DFT results

crystal & space group & case & theory & remark & result \\
\hline
La₃Ni₄Ga₂ & C2/m & - & SOGGA & doubtful: it includes the strain energy of another functional's geometry & ΔH_f -0.5 eV atom⁻¹ \\
SrYZn₂Ga₂ & P-3m1 & neutral gallium-on-yttrium antisite defect (Ga_Y), 24-atom cell, from the pure elements & DFT-HSE06 & doubtful: it includes the strain energy of another functional's geometry & formation enthalpy 2.6 eV \\
(010) Rb₂CuVS₄ surface & Fddd & 6.6 Å film & DFT-HSE06 & - & surface formation energy 0.2 J/m² \\
Li₃RuO₄ & P2/c & - & PBEsol+DMFT & - & long-time d-shell moment in the paramagnet (maximum over sites) 2.301 Bohr magnetons; maximum instantaneous local moment of a d shell 2.624 Bohr magnetons \\
Sr3CaS4 & P4/mmm & (110) surface, 11.8 Å film & DFT-r2SCAN & - & calculated VBM–CBM gap 3.0 eV \\
ScGeTaO₆ & P4₂nm & lead substitutional on scandium (Pb_Sc), 1 in 4 & DFT (LDA) & doubtful & total magnetization of the cell 0.499 Bohr magnetons; largest atomic spin magnetic moment 0.139 Bohr magnetons \\
ZnHfN2 & P3m1 & (11-20) surface, 6.5 Å film & vdW-DF2 & - & calculated VBM–CBM gap 2.2 eV \\
orthorhombic perovskite CaZrO₃ & - & - & DFT-HSE06 & - & calculated largest energy gap near the Fermi level 5.694 eV; calculated E_LUMO − E_HOMO 5.694 eV \\
Zr3NbCo8 & R3m & - & r2SCAN-L & doubtful: it includes the strain energy of another functional's geometry & ΔH_f -0.2 eV atom⁻¹ \\
BiInSb2Te6 & - & As substituting for Te (next to 1 In and 2 Sb) in a sheet, 1 in 12 & DFT (LDA) & - & largest atomic spin magnetic moment 0.103 Bohr magnetons \\
Ti₂WMoC₄ & R3m & - & DFT-PBEsol & - & volume 10 Å³ per atom \\
BaN6 & P21/m & Ge substituting for N (site 5 of 6), 1 in 48 & r2SCAN+rVV10 & - & total magnetization of the cell 1 Bohr magnetons; largest atomic spin magnetic moment 0.567 Bohr magnetons \\
Rh₆PtGa & C2/m & neutral platinum-on-gallium antisite defect (Pt_Ga), 32-atom cell & DFT-PBEsol & - & average DOS within approximately ±0.4 eV of the Fermi level 1.260 states/eV per atom \\
Cd₄FeOSe₄ & I-4 & - & DFT-HSE06 & doubtful: it includes the strain energy of another functional's geometry & ΔH_f -0.8 eV atom⁻¹ \\
(110) HfTe₂Cl₂ surface & C2/m & 10.7 Å film & DFT-PBEsol & - & surface formation energy 0.1 J/m² \\
AgGaSeSO₈ & Cm & - & DFT-PBEsol & doubtful: the cell and its end members may not have kept one structure & enthalpy of mixing ΔH_mix from the C2/m end members AgGaSe₂O₈ and AgGaS₂O₈ 6.431 meV atom⁻¹ \\